Calculated properties

r²SCAN predicts that La2HfO4 (space group Pbam) has a magnetization M of 0.00 Bohr magnetons per atom.
PET-MAD, harmonic, on a structure that the potential relaxed and DFT didn't predicts that orthorhombic HfSi$_{3}$ (space group Pmma) has a wavenumber of the lowest-lying q = 0 optical phonon computed with an ML potential (negative for an unstable mode) of 44 1/cm, a maximum phonon frequency at Γ from a machine-learned interatomic potential (no NAC) of 509 1/cm, a phonon ω$_{min}$ over cell-doubling q (ML potential, < 0 if imaginary) of 13 1/cm, a frequency of the most unstable phonon mode with a machine-learned interatomic potential (negative, or 0 if all modes are stable) of 0 1/cm, a maximum phonon frequency (machine-learning potential) of 509 1/cm and a mean phonon frequency ⟨ω⟩ (MLIP) of 259 1/cm.
r²SCAN predicts that rhombohedral B$_{2}$Be$_{3}$O$_{6}$ (space group R$\bar{3}$c) has an elastic shear modulus of 51 GPa and an E of 139 GPa.
r²SCAN gives rhombohedral Ga$_{2}$N$_{4}$NiZr (space group R$\bar{3}$m) a density ρ of 6.27 g/cc, an energy above the convex hull of competing phases of 280 meV per atom and an E$_{coh}$ of 4.97 eV atom⁻¹.
r2SCAN+U gives monoclinic CrF$_{5}$OTc (space group Pc) a largest atom-resolved magnetic moment of 2.41 Bohr magnetons, a saturation magnetic polarisation J$_{s}$ of 0.00 T and a min(E$_{non}$-FM) − E$_{FM}$ of -183.9 meV per magnetic atom.
r²SCAN gives tetragonal Al$_{7}$Cu$_{10}$Se$_{20}$Ti$_{2}$Zn (space group I$\bar{4}$) a bulk modulus B of 71 GPa.
r2SCAN+rVV10 predicts that trigonal InSb$_{2}$Sc (space group P3m1) has a volume per atom of 30.3 A^3/atom.
r2SCAN+rVV10 gives monoclinic Bi$_{2}$Mn$_{2}$Pd (space group C2/m) a density ρ of 9.94 g/cc, an energy above the convex hull of competing phases of 273 meV per atom, an E$_{coh}$ of 3.26 eV atom⁻¹ and an electronic DOS g(E$_{F}$) of 0.57 per eV per atom.